* Cs$_{2}$GeCl$_{3}$Br (space group I4mm, #107): r2SCAN volume per atom 35.3 Å^3/atom
* Mo$_{5}$Ni$_{2}$ (space group C2/m, #12), at a pressure of 3 GPa: CHGNet 0.3.0 (machine-learned potential) (remark: doubtful: it relaxed to a cell whose proportions differ from the given one's by over 8%) volume per atom 14.3 Å^3/atom
* carbon (C) (space group C2/m, #12), uniaxial strain ∥ [100]: +0.5%: r2SCAN directionally averaged hole effective mass (harmonic mean) 0.499 m_e, energy relative to the unstrained structure 0.501 meV per atom, longitudinal stress in uniaxial tension (+) or compression (−) 5.693 GPa [expt.: C (diamond, Fd-3m): hole mass 1.1 m_e (single crystal, effective mass from Hall data, natural p-type, Hall measurements)]
* Ba4Pt2AuZn (space group P-6m2), +1.6% biaxial strain in the (11-20) plane: WC DOS near E$_{F}$ (about ±0.2 eV) 0.647 states/eV per atom, energy relative to the unstrained structure 2.283 meV per atom, mean in-plane stress σ$_{∥}$ (positive = tensile) 0.638 GPa